Compound & Symmetry & Theory & R at λ = 450 nm [%] & R at λ = 550 nm [%] & R at λ = 633 nm [%] & R at λ = 650 nm [%] \\
\hline
tetragonal BiPd$_{6}$Nb & P4/mmm & r²SCAN & 57 & 61 & 59 & 59 \\
cubic W$_{4}$HfSc & F$\bar{4}$3m & r²SCAN & 63 & 61 & 58 & 58 \\
Y4Te3S & R-3m & r2SCAN+rVV10 & 18 & 26 & 52 & 57 \\
orthorhombic Zn$_{6}$Ni$_{6}$Zr & Immm & r²SCAN & 55 & 60 & 67 & 68 \\